DFT results

* NbMo<sub>3</sub>S<sub>8</sub> (space group Imm2, no. 44), ε_[100] = -1.6%, uniaxial: DFT-LDA strain energy 3.143 meV/atom, stress along the uniaxial loading direction (positive for tension) -3.668 GPa
* Ga2PSb (space group Pmm2): DFT (r2SCAN) mass density 4.995 g cm⁻³, mean nearest-neighbor separation 2.488 Å, cell length a 4.097 Å, lattice parameter b 4.097 Å, length of lattice vector c 23.14 Å
* MgZn3O4 (space group P3m1), -1.5% biaxial strain in the (10-10) plane: DFT (PBEsol) volume per atom 11.7 Å³ per atom
* C (space group Fd-3m), at 4 GPa: DFT (r2SCAN) calculated direct band gap 5.872 eV; vs measured: C (diamond, Fd-3m) at ambient pressure: smallest direct gap 7.3 eV (298 K)
* TaVF (space group Cm), +1% biaxial strain in the (001) plane: DFT-LDA calculated E<sub>g</sub> 0.00 eV
* HfTi<sub>4</sub>S<sub>5</sub>Se<sub>5</sub> (space group P3m1, no. 156): PBE+D3(BJ) cell length a 3.467 Å, length of lattice vector c 28.66 Å, mass density 5.149 g cm⁻³, mean nearest-neighbor separation 2.490 Å
* RuNiAl<sub>2</sub> (space group P4/mmm, no. 123), -2% biaxial strain parallel to (001): DFT (PBEsol) density of states N(E) averaged over approximately E<sub>F</sub> ± 0.2 eV 0.347 states/eV per atom, average Fermi velocity 5.429 10⁵ m/s, strain energy 11.27 meV/atom, average of the two in-plane principal stresses (tension taken as positive) -7.240 GPa
* Hf<sub>2</sub>InC MAX phase, ε_[1-100] = +2.4%, uniaxial: r²SCAN+SOC calculated E<sub>g</sub> 0.00 eV; vs measured: unstrained Hf2InC (211 MAX phase, P63/mmc): band gap 0 eV (a metal, no gap)